r2SCAN+rVV10 run on the 180° domain wall on (110) in polar orthorhombic (Pca21) Hf0.5Zr0.5O2, with the tetragonal pattern kept and the polar layers in register, cations ordered in planes that alternate along c (remark: not checked against measurements) finished: calculated bandgap (of a single domain, on the supercell's k-mesh) = 4.52 eV, calculated bandgap (with the walls, on the supercell's k-mesh) = 4.35 eV, valence band maximum relative to that of a single domain = 0.15 eV, conduction band minimum relative to that of a single domain = -0.02 eV
vdW-DF2 run on aniline adsorbed on bare θ-TaN(0001), ending in Ta, adsorbed as the whole molecule, 1.12 per square nanometre (remark: the same calculation in r2SCAN+rVV10 missed its lab check; the surface is metastable, as it has a lower form) finished: adsorbate binding energy Eb (more negative = stronger binding) = -1.89 eV
CCSD(T)//ωB97X-D3(BJ) run on gas-phase dissociative ionization e⁻ + AlCpCl → AlCl⁺ + Cp + 2 e⁻ (remark: not checked against measurements) finished: thermodynamic threshold (T = 0 K) = 10.79 eV
GGA-PBEsol run on cubic scandium trialuminide (Al3Sc) (Pm-3m), Ge replacing Al (Ge_{Al}) (remark: not checked against measurements) finished: formation energy above that of the most favorable Ge site, at the Al-rich extreme where the formation energy of a native defect falls to zero = 0.00 eV, formation energy above that of the most favorable Ge site, at the Sc-rich extreme where the formation energy of a native defect falls to zero = 0.00 eV, E_f − E_f,min for Ge sites at mid-range chemical potentials = 0.00 eV
transition-state theory on r2SCAN+rVV10 run on bare W(110), tetrakis(dimethylamido)hafnium adsorbed on a full inhibitor layer of benzotriazole (bound by benzotriazole → C6H5N3*; 2.0 per nm²), less one molecule per cell,, 1.48 nm² cell, gas at 10 Pa (remark: not checked against measurements; with estimated vibrations) finished: log10 of the equilibrium fractional coverage by the intact molecule at 250 °C, ignoring reactions = 0.0
transition-state theory on r2SCAN+rVV10 run on non-crystalline Al2O3 with 7.2 surface OH groups per square nanometer, reaction O-H* + SiMe3(NMe2) → O-SiMe3* + HNMe2 (SiMe3(NMe2) = (dimethylamino)trimethylsilane), 1.11 nm² supercell, gas pressure 10 Pa (remark: this method missed its lab check on sticking probabilities; a higher saddle may lie on the way; one patch of a glass that a learned potential made; the saddle may be that of another motion; the slab has a lower form) finished: log10 of the site-normalised net rate (s⁻¹) at 150 °C, parallel reactions not considered = 0.1, log10 of the site-normalised net rate (s⁻¹) at 250 °C, parallel reactions not considered = -0.5, log10 of the site-normalised net rate (s⁻¹) at 350 °C, parallel reactions not considered = -0.9, log10 of the site-normalised net rate (s⁻¹) at 450 °C, parallel reactions not considered = -1.1
B3LYP-D4/C-PCM with no outer waters run on [MnF2(OH)(H2O)]- (solvent: water), distorted tetrahedral, sextet finished: highest vibrational wavenumber in the harmonic approximation = 3828 cm-1
BEEF-vdW on rescaled rev-vdW-DF2 geometries run on penetration of atomic nitrogen into the silicon-terminated (021) surface of ZrSi2, axes c < a < b, 1.6 N atoms/nm², from its most stable site on the surface to that up to 2.58 Å deep (remark: not checked against measurements) finished: energy barrier for the entire pathway, neglecting zero-point vibrational energy = 1.42 eV
rev-vdW-DF2 run on Ir(C2H4)2Cp adsorbed on Al/Ir-terminated IrAl(110) finished: closest C(ads)–Ir(surf) contact = 2.43 Å, max. Ir-C bond length (adsorbate) = 2.38 Å, largest C-C bond length inside the adsorbate = 1.46 Å
r2SCAN+rVV10//PBE0-D3(BJ) run on gas-phase reaction Co(EtCp)2 → Co + [CH3][CH2][C]1[CH][CH][CH]([CH]2[CH][CH][CH][C]2[CH2][CH3])[CH]1 (remark: the same calculation in ωB97M-V missed its lab check on main-group barriers; the saddle lies below the separated products; a ground state's spin is unsure; a bond opens before this saddle, over an unknown barrier; the products need a change of spin) finished: ΔH‡ at 298 K for one step = 269.5 kJ/mol
rev-vdW-DF2 run on hydroxylated monoclinic HfO2(-111), with 2.3 terminal OH and 2.3 bridging OH per nm², band of the O-H stretch of hydrogen-bonded OH bonded to two Hf (the lower in wavenumber of 2 such; one mode per cell) at the reacting site after the step O-H* + Hf(OMe)4 → O-Hf(OMe)3* + MeOH, 1.3 nm² cell (remark: not checked against measurements; the product may have lower forms) finished: integrated IR absorption intensity per cell, polarised along the surface normal = 16 km/mol
r²SCAN run on zinc blende GaN co-doped with 4.17% Mg and 4.17% Zr on the cation sites, zero pressure, one Ga44Mg2Zr2N48 SQS (remark: not checked against measurements) finished: relative energy with respect to the wurtzite phase = 28.8 meV per formula unit
r2SCAN+SOC + Boltzmann transport with a constant mean free path run on NaIrO3 (Cmcm), r2SCAN structure, axes a < c < b (remark: the same calculation in r2SCAN missed its lab check; so anisotropic that a polycrystal's value can lie far from the mean; numerically unsure, as it hardly conducts in one direction) finished: low-field Hall coefficient R0 for H ∥ a at T = 295 K = -5.20 ×10⁻¹⁰ m³/C, initial slope dρ_H/dB of the ordinary Hall resistivity for B ∥ b at 295 K (negative if electron-like) = -1.85 ×10⁻¹⁰ m³/C, ordinary Hall coefficient R0 in the low-field limit (T = 295 K, H ∥ c, negative for electrons) = -0.639 ×10⁻¹⁰ m³/C, direction-averaged ordinary low-field Hall coefficient RH at 295 K (negative for electrons) = -2.56 ×10⁻¹⁰ m³/C
r2SCAN+rVV10 run on bare molybdenum(110), reaction MoCl5 → MoCl5* (between the inhibitors) at a full inhibitor layer of 1-hexyne (bound by BuCCH → C6H9* + ½ H2; 5.9 per nm²), less one molecule per cell,, simulation cell cross-section 1.54 nm² (remark: not checked against measurements) finished: energy change of reaction from isolated reactants to adsorbed products = -1.89 eV
rev-vdW-DF2 run on the reaction CH3C(O)CHC(C)O* → CH3C(O)CHCC* + O* on Si-terminated CoSi2(111) finished: C-O bond length in the transition state (breaking bond) = 1.85 Å, ν_imag of the transition state (magnitude, slab frozen) = 320 cm-1, net Bader charge of the adsorbate at the transition state = -3.68 e, ΔZPE‡ (forward) = -0.06 eV
r2SCAN molecular dynamics run on Si (Fd-3m), recoiling Si atom, bonded to 4 Si, 144-atom cell at 0 K, kicked along [1 -0.62 0.12], 43° from pointing at a bonded neighbour, on a line that passes 1.0 Å from the Si atom 3.7 Å ahead finished: peak kinetic energy of the most energetic secondary recoil for a primary recoil of 6.91 eV = 2.7 eV, peak kinetic energy of the most energetic secondary recoil for a primary recoil of 8.29 eV = 2.0 eV, peak kinetic energy of the most energetic secondary recoil for a primary recoil of 9.95 eV = 2.2 eV, peak kinetic energy of the most energetic secondary recoil for a primary recoil of 11.9 eV = 3.1 eV, peak kinetic energy of the most energetic secondary recoil for a primary recoil of 14.3 eV = 3.0 eV, peak kinetic energy of the most energetic secondary recoil for a primary recoil of 15.7 eV = 3.4 eV